First-principles data

Crystal	Case	Theory	Remark	Result
β-ZrF₄ (100) surface	ligand transfer F* + CCl4 → Cl* + CFCl3, which hands Cl to a top Zr atom (originally bonded to 6 F), simulation cell with a 1.54 nm² cross-section parallel to the surface	ωB97M-V//r²SCAN+rVV10	not checked against measurements	adsorption energy before reaction (negative if bound) -0.54 eV; reaction energy from the separated reactants to the separated products 0.06 eV; E(adsorbed products) − E(separated reactants) -0.14 eV; energy change on desorption of the gaseous product 0.20 eV
α-cristobalite SiO2(101) with 4.9 single silanols per nm²	etch step (*O)SiF3 + HCl(g) → *OH + SiClF3(g) (HCl breaking the last Si-O back bond; once the site has reacted with 2 HF), 1.63 nm² cell	ωB97M-V//r²SCAN+rVV10 with a CCSD(T) cluster correction	not checked against measurements	adsorption energy before reaction (negative if bound) -0.43 eV; reaction energy from the separated reactants to the separated products 0.58 eV; E(adsorbed products) − E(separated reactants) 0.24 eV; energy change on desorption of the gaseous product 0.33 eV
clean Si(001)-2×1 with −1.5% in-plane biaxial strain	reaction Si2H6(g) → Si2H5* + H* (dissociative adsorption) at the two atoms of one dimer (bare Si and bare Si), cell cross-section 2.29 nm² parallel to the surface	r²SCAN+rVV10	not checked against measurements	adsorption energy before reaction (negative if bound) -0.63 eV; reaction energy from separated reactants to product -2.51 eV
clean Ge(001)-2×1, with its top layer of Si	reaction AsH3(g) → AsH2* + H* (dissociative adsorption) at the two atoms of one dimer (bare Si and bare Si), 2.56 nm² cell	HSE06-D3(BJ)//r²SCAN+rVV10	not checked against measurements	adsorption energy before reaction (negative if bound) -1.14 eV; reaction energy from separated reactants to product -2.59 eV
β-Si3N4(0001) with 6.0 NH2 and 6.0 NH per nm²	etch step (*N)2(*NH)SiF + HF(g) → (*N)2SiF2···*NH2 (HF adding across the Si-N back bond (to *NH); biaxially strained by -4%), 1.38 nm² cell	HSE06-D3(BJ)//r²SCAN+rVV10	not checked against measurements	reactant adsorption energy (negative if bound) -0.46 eV; product energy relative to the separated reactants 0.38 eV
otherwise bare AlN(0001) with a 2x2 array of Al adatoms	reaction SiH4(g) → SiH3* + H* (dissociative adsorption; SiH3 goes to the Al adatom and H to the Al rest atom) at an adatom and the nearest rest atom (bare Al and bare Al), calculated in a cell of 1.00 square nanometers	rev-vdW-DF2//r²SCAN+rVV10	not checked against measurements	reactant adsorption energy (negative if bound) -0.53 eV
otherwise hydrogen-covered (0001) face of 4H-SiC with bilayer steps	reaction SiH3Cl(g) → SiH3* + Cl* (dissociative adsorption; SiH3 goes to the C atom and Cl to the Si atom) at an atom of a step's edge and a top atom bonded to it (bare C and bare Si), cell cross-section 2.62 nm² parallel to the surface	RPBE//r²SCAN+rVV10	not checked against measurements	adsorption energy before reaction (negative if bound) 0.02 eV; reaction energy from separated reactants to product -1.71 eV
Ge(100)-(2×1), with one H on each dimer atom	reaction Ge-H* + AlMe3 → Ge-AlMe2* + CH4 (ligand exchange on a hydrogen-ended surface), 1.28 nm² cell	ωB97M-V//r²SCAN+rVV10 with a CCSD(T) cluster correction	not checked against measurements	adsorption energy before reaction (negative if bound) -0.63 eV; reaction energy from separated reactants to separated products -0.97 eV; reaction energy excluding product desorption (separated reactants to adsorbed products) -1.21 eV; ΔE_des of the gaseous product 0.24 eV
fluorinated monoclinic ZrO2(-111), with 18.0 F per nm²	etch step HBr(g) → Br (on 1 Zr) + H (on 1 O) (HBr splitting its H-Br bond, starting over Zr and O), computational cell spanning 1.33 nm² in the surface plane	rev-vdW-DF2//r²SCAN+rVV10	not checked against measurements; the surface is metastable, as it has a lower form	reactant adsorption energy (negative if bound) -0.29 eV
hydroxylated m-HfO₂(1̄11) with 2.3 terminal and 2.3 bridging OH groups per nm²	reaction O-H* + SiMe3(OMe) → O-SiMe3* + MeOH (first ligand exchange), cell cross-section 1.31 nm² parallel to the surface	HSE06-D3(BJ)//r²SCAN+rVV10	not checked against measurements	adsorption energy before reaction (negative if bound) -1.41 eV; reaction energy from separated reactants to separated products -0.16 eV; reaction energy for the lowest-energy site found, between separated reactants and separated products -0.70 eV; reaction energy excluding product desorption (separated reactants to adsorbed products) -1.25 eV; ΔE_des of the gaseous product 1.09 eV
hydroxylated α-Al2O3(0001), with 15.3 bridging OH per nm²	reaction O-H* + Si(nPr)Cl3 → O-Si(nPr)Cl2* + HCl (first ligand exchange), 1.37 nm² cell	HSE06-D3(BJ)//r²SCAN+rVV10	not checked against measurements	adsorption energy before reaction (negative if bound) -0.84 eV; reaction energy from separated reactants to separated products -0.41 eV; reaction energy for the lowest-energy site found, between separated reactants and separated products -0.62 eV; reaction energy excluding product desorption (separated reactants to adsorbed products) -0.90 eV; ΔE_des of the gaseous product 0.49 eV
GaAs(110) surface with every top-layer Ga capped by one OH and every top-layer As capped by one H	reaction O-H* + HfCl4 → O-HfCl3* + HCl (first ligand exchange), cell cross-section 1.35 nm² parallel to the surface	r²SCAN+rVV10	not checked against measurements	adsorption energy before reaction (negative if bound) -1.73 eV; reaction energy from separated reactants to separated products -0.95 eV; reaction energy excluding product desorption (separated reactants to adsorbed products) -1.16 eV; ΔE_des of the gaseous product 0.22 eV